{"compound": "RuPdP", "space_group": "F-43m", "method": "r2SCAN", "formation energy from the elements [eV atom⁻¹]": -0.53}